Relaxed structures from a DFT study of Al on Ga's site at the Ga core of the 30° Shockley partial in GaAs (F-43m)

They can include metastable forms and reference structures, such as a clean host or a free molecule. Learned potentials proposed many of the starting structures, and made any amorphous part.

The defect in the dipole's cell (AlAs288Ga287, charge -2), relaxed in r2SCAN:
576
Lattice="21.4436 -19.6645 0.9696 20.3312 19.6645 -0.8532 0 0 16.0337" pbc="T T T"
As 12.493 9.404 -0.365
Ga 28.728 10.24 -0.282
As 17.193 6.129 -0.19
As 24.153 6.126 -0.153
Ga 19.512 6.941 -0.155
Ga 26.458 6.945 -0.204
As 19.49 9.395 -0.164
As 26.431 9.395 -0.206
Ga 14.827 10.213 -0.237
Ga 21.807 10.213 -0.156
As 14.854 12.675 -0.206
Ga 24.216 3.674 -0.101
As 21.813 12.667 -0.118
Ga 17.186 13.486 -0.13
Ga 24.127 13.491 -0.142
As 24.159 15.943 -0.065
Ga 15.155 0.392 0.033
As 17.247 15.942 -0.043
Ga 19.579 16.776 -0.012
As 12.893 -0.437 0.062
Ga 26.858 -2.855 0.234
Ga 12.952 -2.891 0.263
As 31.642 -3.585 0.393
Ga 10.731 -6.252 0.472
Ga 31.623 -6.067 0.492
As 10.717 -3.846 0.474
As 8.399 -6.994 0.606
Ga 6.133 -2.872 0.744
Ga 33.998 -2.807 0.862
As 6.215 -0.409 0.935
Ga 3.958 0.42 0.98
As 41.198 -0.425 1.112
Ga 38.918 0.412 1.167
As 4.226 2.876 1.214
As 34.155 -0.365 1.281
Ga 6.595 3.666 1.29
As 6.641 6.134 1.376
Ga 34.486 3.746 1.507
As 34.528 6.186 1.538
Ga 8.986 6.925 1.547
Ga 11.328 10.253 1.612
As 11.414 2.794 1.672
As 32.186 2.994 1.673
As 13.685 6.122 1.713
Ga 29.909 7.003 1.673
As 29.894 9.439 1.697
Ga 13.727 3.658 1.783
Ga 27.678 3.683 1.847
As 27.622 6.138 1.792
Ga 16.011 6.94 1.798
As 15.999 9.399 1.781
As 22.963 9.391 1.844
Ga 18.325 10.213 1.837
Ga 25.273 10.21 1.808
As 25.269 12.657 1.844
As 9.513 -0.612 1.949
As 18.432 2.855 1.898
As 25.381 2.857 1.907
Ga 20.74 3.671 1.913
As 20.68 6.124 1.857
Ga 22.991 6.94 1.851
As 18.341 12.669 1.876
Ga 20.663 13.489 1.897
As 23.218 -0.419 2.044
As 30.033 -0.421 1.954
Ga 11.702 0.358 2.044
Ga 18.576 0.404 2.044
Ga 25.516 0.404 2.007
As 20.711 15.944 1.982
Ga 23.032 16.779 1.964
As 16.288 -0.419 2.073
As 18.726 -16.789 2.212
Ga 21.041 -15.959 2.182
As 21.043 -3.686 2.183
Ga 16.4 -2.87 2.198
Ga 23.353 -2.871 2.187
As 21.107 -13.503 2.254
Ga 16.499 -12.669 2.312
Ga 23.43 -12.686 2.266
As 16.504 -10.22 2.333
As 23.451 -10.228 2.29
Ga 18.813 -9.405 2.289
Ga 25.777 -9.416 2.335
As 18.791 -6.954 2.268
As 25.767 -6.958 2.305
Ga 14.157 -6.151 2.336
Ga 21.101 -6.139 2.253
As 14.11 -3.702 2.273
As 28.05 -3.68 2.282
Ga 30.373 -2.828 2.323
Ga 28.092 -6.136 2.375
Ga 32.16 0.653 2.379
As 30.449 -10.259 2.478
Ga 11.882 -9.44 2.457
As 11.87 -7.007 2.477
As 32.792 -6.934 2.533
Ga 9.555 -2.964 2.463
Ga 7.242 -6.186 2.63
As 7.254 -3.752 2.7
Ga 35.134 -6.15 2.756
As 35.188 -3.692 2.844
Ga 37.545 -2.891 2.941
Ga 7.535 0.384 2.934
As 2.821 -0.42 2.975
Ga 0.544 0.418 3.035
As 37.78 -0.437 3.155
Ga 35.5 0.365 3.248
As 7.788 2.831 3.299
As 35.614 2.854 3.461
Ga 10.165 3.587 3.6
As 10.162 6.076 3.584
Ga 33.38 6.995 3.561
As 12.494 9.407 3.644
Ga 31.082 3.851 3.688
As 31.05 6.265 3.68
Ga 12.49 6.929 3.69
Ga 28.739 10.233 3.724
As 14.93 2.847 3.829
As 28.84 2.862 3.839
As 17.19 6.126 3.819
Ga 26.464 6.953 3.801
As 19.49 9.394 3.843
As 26.434 9.402 3.801
Ga 14.826 10.22 3.773
As 14.847 12.684 3.805
As 21.915 2.854 3.928
Ga 17.246 3.669 3.882
Ga 24.216 3.672 3.905
As 24.159 6.126 3.853
Ga 19.509 6.939 3.854
Ga 21.808 10.213 3.853
As 21.817 12.668 3.89
Ga 17.181 13.489 3.883
Ga 24.133 13.492 3.865
As 24.174 15.946 3.941
Ga 22.052 0.402 4.035
Ga 28.912 0.38 3.98
As 17.235 15.945 3.978
Ga 19.567 16.777 4.002
As 12.806 -0.441 4.107
As 19.76 -0.417 4.052
As 26.627 -0.422 4.054
Ga 15.094 0.395 4.055
As 22.184 -16.784 4.178
Ga 17.577 -15.965 4.234
Ga 24.52 -15.959 4.193
As 17.572 -3.689 4.204
As 24.53 -3.692 4.215
Ga 19.871 -2.868 4.175
As 17.641 -13.506 4.299
As 24.587 -13.5 4.272
Ga 19.952 -12.685 4.266
Ga 26.924 -12.694 4.339
As 19.968 -10.228 4.291
Ga 15.348 -9.406 4.347
Ga 22.284 -9.412 4.29
As 15.326 -6.959 4.331
As 22.267 -6.957 4.267
Ga 17.628 -6.139 4.272
Ga 24.586 -6.146 4.293
Ga 12.942 -2.89 4.275
Ga 26.847 -2.866 4.25
As 13.049 -10.236 4.437
As 26.952 -10.228 4.353
As 29.297 -6.935 4.406
As 31.658 -3.585 4.401
Ga 29.287 -9.411 4.457
Ga 10.7 -6.17 4.483
Ga 31.628 -6.069 4.499
As 10.664 -3.727 4.489
As 8.396 -6.992 4.614
Ga 6.161 -2.894 4.746
Ga 34.038 -2.845 4.855
As 6.31 -0.432 4.901
Ga 32.25 0.654 4.861
Ga 4.029 0.413 4.968
As 41.154 -0.423 5.138
Ga 38.867 0.413 5.207
As 4.24 2.874 5.217
As 34.37 -0.431 5.277
Ga 6.602 3.671 5.291
As 6.645 6.137 5.38
Ga 34.51 3.753 5.484
As 34.537 6.191 5.542
As 32.226 2.978 5.638
Ga 8.989 6.923 5.555
Ga 11.327 10.253 5.621
As 11.394 2.797 5.679
As 13.68 6.116 5.723
Ga 29.904 7.012 5.712
As 29.892 9.445 5.719
Ga 13.72 3.648 5.797
Ga 27.669 3.686 5.826
As 27.618 6.141 5.799
Ga 16.007 6.936 5.806
As 15.999 9.396 5.787
Ga 18.325 10.209 5.844
Ga 25.273 10.207 5.818
As 30.241 -0.35 5.949
As 18.435 2.856 5.906
As 25.374 2.857 5.916
Ga 20.743 3.67 5.921
As 20.681 6.124 5.865
Ga 22.992 6.939 5.857
As 22.963 9.39 5.852
As 18.344 12.665 5.881
As 25.266 12.654 5.856
Ga 20.665 13.489 5.903
Ga 18.589 0.405 6.037
Ga 25.481 0.403 6.042
As 20.717 15.943 5.984
Ga 23.037 16.782 5.967
As 16.304 -0.421 6.056
As 23.194 -0.422 6.066
Ga 11.589 0.362 6.084
As 18.715 -16.788 6.224
Ga 21.035 -15.959 6.193
As 21.039 -3.687 6.195
Ga 16.403 -2.872 6.199
Ga 23.348 -2.873 6.198
As 21.104 -13.502 6.264
Ga 16.506 -12.665 6.317
Ga 23.428 -12.682 6.276
As 16.506 -10.217 6.342
As 23.453 -10.224 6.298
Ga 18.814 -9.404 6.299
Ga 25.78 -9.41 6.345
As 18.789 -6.953 6.28
As 25.776 -6.949 6.313
Ga 14.16 -6.153 6.339
Ga 21.099 -6.139 6.264
As 14.114 -3.704 6.274
As 28.074 -3.659 6.286
Ga 30.399 -2.783 6.318
Ga 28.104 -6.121 6.382
As 30.45 -10.261 6.487
Ga 11.882 -9.44 6.45
As 11.871 -7.008 6.452
As 32.789 -6.933 6.544
Ga 7.239 -6.192 6.643
Ga 9.539 -2.971 6.557
As 7.241 -3.759 6.727
Ga 35.129 -6.148 6.776
As 35.173 -3.689 6.879
Ga 37.525 -2.879 6.961
As 9.573 -0.604 7.011
As 2.848 -0.418 6.953
Ga 0.57 0.417 7.018
Ga 7.397 0.397 6.965
As 37.699 -0.419 7.204
Ga 35.407 0.444 7.334
As 7.764 2.834 7.309
As 35.598 2.902 7.481
Ga 10.155 3.577 7.617
As 10.157 6.069 7.596
Ga 33.376 6.989 7.567
Ga 31.083 3.733 7.675
As 31.07 6.183 7.679
Ga 12.485 6.926 7.699
As 12.493 9.404 7.652
Ga 28.728 10.24 7.735
As 14.939 2.844 7.837
As 28.811 2.887 7.838
As 17.193 6.129 7.826
Ga 26.459 6.944 7.812
As 26.431 9.394 7.811
Ga 14.827 10.213 7.78
As 14.854 12.675 7.81
Ga 28.996 0.443 7.912
As 21.914 2.853 7.939
Ga 17.248 3.673 7.889
Ga 24.216 3.674 7.915
As 24.153 6.126 7.864
Ga 19.512 6.941 7.862
As 19.49 9.395 7.852
Ga 21.807 10.213 7.861
As 21.813 12.667 7.899
Ga 17.186 13.486 7.887
Ga 24.127 13.491 7.875
As 26.697 -0.409 8.03
As 17.247 15.942 7.974
As 24.159 15.943 7.952
Ga 19.579 16.776 8.005
As 12.892 -0.437 8.079
As 19.738 -0.417 8.068
Ga 15.155 0.392 8.05
Ga 22.031 0.4 8.054
As 22.19 -16.784 8.182
Ga 17.578 -15.958 8.249
Ga 24.526 -15.96 8.196
As 17.564 -3.688 8.215
As 24.54 -3.684 8.221
Ga 19.864 -2.869 8.186
As 17.64 -13.501 8.31
As 24.589 -13.501 8.277
Ga 19.952 -12.683 8.277
Ga 26.927 -12.698 8.346
As 19.971 -10.226 8.299
Ga 22.287 -9.41 8.299
As 15.318 -6.961 8.341
As 22.272 -6.954 8.275
Ga 17.621 -6.139 8.282
Ga 24.592 -6.14 8.3
Ga 12.952 -2.891 8.28
Ga 26.858 -2.857 8.25
As 13.037 -10.233 8.445
As 26.952 -10.231 8.361
Ga 15.342 -9.41 8.356
As 29.294 -6.935 8.415
As 31.641 -3.584 8.411
Ga 29.285 -9.411 8.464
Ga 10.731 -6.252 8.489
Ga 31.622 -6.067 8.509
As 10.717 -3.846 8.491
As 8.399 -6.994 8.623
Ga 6.133 -2.872 8.76
Ga 33.998 -2.807 8.878
As 6.214 -0.409 8.952
Ga 3.958 0.42 8.997
As 41.199 -0.425 9.129
Ga 38.919 0.412 9.184
As 4.226 2.876 9.231
As 34.161 -0.365 9.297
Ga 6.594 3.666 9.307
As 6.641 6.134 9.393
Ga 34.489 3.747 9.524
As 34.529 6.188 9.555
Ga 8.986 6.925 9.564
Ga 11.327 10.253 9.629
As 11.414 2.794 9.689
As 32.188 2.998 9.69
As 13.685 6.122 9.73
Ga 29.909 7.003 9.69
As 29.894 9.439 9.714
Ga 13.727 3.658 9.8
As 27.622 6.138 9.808
Ga 16.011 6.94 9.815
As 15.999 9.399 9.798
Ga 25.273 10.21 9.825
As 18.432 2.855 9.915
As 25.381 2.858 9.924
Ga 20.74 3.671 9.929
Ga 27.677 3.683 9.865
As 20.68 6.124 9.874
Ga 22.991 6.94 9.868
As 22.963 9.391 9.861
Ga 18.325 10.213 9.854
As 18.341 12.669 9.893
As 25.269 12.657 9.861
Ga 20.663 13.489 9.914
As 9.513 -0.612 9.966
As 30.041 -0.406 9.97
Ga 25.519 0.405 10.024
As 20.711 15.944 9.999
Ga 23.032 16.779 9.981
As 16.288 -0.419 10.09
As 23.22 -0.419 10.06
Ga 11.702 0.358 10.061
Ga 18.576 0.404 10.061
As 18.726 -16.788 10.229
Ga 21.041 -15.959 10.199
As 21.043 -3.686 10.2
Ga 16.4 -2.87 10.215
Ga 23.353 -2.87 10.204
As 21.107 -13.503 10.271
Ga 16.5 -12.668 10.329
Ga 23.43 -12.685 10.283
As 16.504 -10.219 10.35
As 23.451 -10.228 10.307
Ga 18.813 -9.405 10.306
As 18.791 -6.953 10.285
As 25.768 -6.957 10.322
Ga 21.101 -6.138 10.27
As 14.11 -3.701 10.289
As 28.051 -3.678 10.299
Ga 30.371 -2.82 10.337
Ga 25.777 -9.415 10.352
Ga 14.157 -6.15 10.353
Ga 28.093 -6.135 10.392
Ga 32.168 0.658 10.388
As 30.449 -10.259 10.495
Ga 11.882 -9.44 10.474
As 11.869 -7.007 10.494
As 32.792 -6.934 10.549
Ga 9.555 -2.964 10.479
Ga 7.242 -6.186 10.647
As 7.254 -3.752 10.716
Ga 35.134 -6.15 10.773
As 35.188 -3.692 10.861
Ga 37.545 -2.891 10.958
As 2.821 -0.42 10.992
Ga 7.535 0.384 10.95
Ga 0.544 0.418 11.052
As 37.782 -0.437 11.172
Ga 35.503 0.365 11.266
As 7.788 2.831 11.316
As 35.615 2.853 11.479
Ga 10.165 3.587 11.617
As 10.162 6.076 11.601
Ga 33.38 6.996 11.578
Ga 31.084 3.852 11.706
As 31.051 6.266 11.697
Ga 12.49 6.929 11.707
As 12.494 9.407 11.661
Ga 28.739 10.233 11.741
As 14.93 2.847 11.846
As 17.19 6.126 11.836
Ga 26.463 6.954 11.817
As 26.434 9.402 11.818
Ga 14.826 10.22 11.79
As 14.847 12.684 11.822
As 21.915 2.854 11.945
As 28.84 2.866 11.857
Ga 17.246 3.669 11.899
Ga 24.216 3.673 11.923
As 24.159 6.127 11.87
Ga 19.509 6.939 11.871
As 19.49 9.394 11.86
Ga 21.808 10.213 11.869
As 21.817 12.668 11.906
Ga 17.18 13.489 11.9
Ga 24.133 13.492 11.882
Ga 28.914 0.385 11.996
As 17.235 15.945 11.995
As 24.174 15.946 11.958
Ga 19.567 16.777 12.019
As 12.806 -0.441 12.124
As 19.76 -0.416 12.069
As 26.63 -0.42 12.071
Ga 15.094 0.395 12.072
Ga 22.054 0.402 12.052
As 22.184 -16.784 12.195
Ga 24.52 -15.959 12.209
As 17.573 -3.689 12.221
As 24.531 -3.691 12.232
Ga 19.872 -2.868 12.192
Ga 17.577 -15.965 12.251
As 17.641 -13.506 12.316
As 24.587 -13.5 12.289
Ga 19.953 -12.685 12.283
As 19.968 -10.228 12.307
Ga 22.285 -9.412 12.307
As 15.326 -6.959 12.348
As 22.268 -6.957 12.284
Ga 17.628 -6.139 12.289
Ga 24.587 -6.145 12.31
Ga 12.942 -2.89 12.292
Ga 26.848 -2.864 12.267
Ga 26.924 -12.693 12.355
As 26.952 -10.227 12.37
Ga 15.349 -9.405 12.364
As 29.298 -6.934 12.423
As 31.657 -3.584 12.416
As 13.049 -10.235 12.454
Ga 29.287 -9.411 12.474
Ga 10.7 -6.17 12.5
Ga 31.628 -6.068 12.515
As 10.664 -3.726 12.506
As 8.396 -6.992 12.63
Ga 6.161 -2.894 12.763
Ga 34.037 -2.846 12.872
As 6.31 -0.432 12.918
Ga 32.253 0.652 12.869
Ga 4.029 0.413 12.985
As 41.154 -0.423 13.156
Ga 38.867 0.413 13.225
As 4.24 2.873 13.234
As 34.371 -0.432 13.294
Ga 6.602 3.671 13.308
As 6.645 6.137 13.396
Ga 34.509 3.753 13.501
As 34.537 6.191 13.559
Ga 8.989 6.923 13.572
Ga 11.327 10.253 13.638
As 11.394 2.797 13.696
As 32.226 2.976 13.654
As 13.68 6.116 13.74
Ga 29.904 7.013 13.728
As 29.892 9.446 13.736
Ga 13.72 3.648 13.814
Ga 27.668 3.691 13.843
As 27.617 6.144 13.815
Ga 16.007 6.936 13.823
As 15.999 9.396 13.804
Ga 25.273 10.207 13.835
As 18.435 2.856 13.923
As 25.375 2.858 13.933
Ga 20.743 3.67 13.938
As 20.681 6.124 13.882
Ga 22.992 6.939 13.874
As 22.963 9.39 13.869
Ga 18.325 10.209 13.861
As 18.344 12.665 13.898
As 25.266 12.654 13.873
Ga 20.665 13.489 13.919
As 30.247 -0.342 13.969
As 20.717 15.943 14.001
Ga 23.037 16.781 13.984
As 16.304 -0.421 14.072
As 23.195 -0.422 14.083
Ga 11.589 0.362 14.101
Ga 18.589 0.405 14.053
Ga 25.482 0.404 14.061
As 18.715 -16.788 14.241
Ga 21.035 -15.959 14.211
As 21.04 -3.687 14.212
Ga 16.403 -2.872 14.216
Ga 23.349 -2.872 14.215
As 21.104 -13.502 14.281
Ga 16.506 -12.665 14.334
Ga 23.428 -12.682 14.293
As 23.453 -10.223 14.315
Ga 18.814 -9.404 14.316
As 18.79 -6.953 14.297
As 25.777 -6.949 14.33
Ga 21.099 -6.139 14.281
As 14.114 -3.704 14.291
As 28.074 -3.657 14.303
Ga 30.4 -2.779 14.333
As 16.506 -10.217 14.359
Ga 25.78 -9.41 14.361
Ga 14.16 -6.152 14.356
Ga 28.105 -6.12 14.398
As 30.45 -10.261 14.504
Ga 11.882 -9.44 14.467
As 11.871 -7.008 14.469
As 32.789 -6.933 14.561
Ga 9.539 -2.971 14.573
Ga 7.239 -6.192 14.66
As 7.241 -3.759 14.744
Ga 35.129 -6.148 14.793
As 35.173 -3.689 14.896
Ga 37.525 -2.879 14.978
As 9.573 -0.604 15.029
As 2.848 -0.418 14.97
Ga 0.57 0.417 15.035
Ga 7.397 0.397 14.982
As 37.697 -0.418 15.221
As 7.764 2.834 15.326
Ga 35.405 0.444 15.352
As 35.597 2.901 15.498
Ga 10.155 3.577 15.634
As 10.157 6.069 15.613
Ga 33.376 6.989 15.584
Ga 31.081 3.733 15.691
As 31.07 6.183 15.695
Ga 12.485 6.926 15.716
Al 29.003 0.44 15.933
As 14.939 2.844 15.853
As 28.809 2.884 15.852
Ga 17.248 3.673 15.905
As 26.702 -0.404 16.05
As 21.914 2.853 15.955
As 19.738 -0.417 16.084
Ga 22.031 0.4 16.07
As 22.19 -16.785 16.199
Ga 24.526 -15.96 16.213
As 17.564 -3.688 16.232
As 24.54 -3.685 16.238
Ga 19.864 -2.869 16.202
Ga 17.577 -15.959 16.266
As 17.639 -13.501 16.327
As 24.589 -13.501 16.293
Ga 19.952 -12.683 16.293
As 19.97 -10.226 16.316
Ga 22.287 -9.41 16.316
As 22.272 -6.954 16.292
Ga 17.621 -6.139 16.299
Ga 24.592 -6.14 16.316
Ga 26.927 -12.698 16.363
As 26.952 -10.231 16.378
Ga 15.341 -9.41 16.373
As 15.318 -6.961 16.358
As 29.294 -6.935 16.432
As 13.037 -10.233 16.462
Ga 29.285 -9.411 16.481
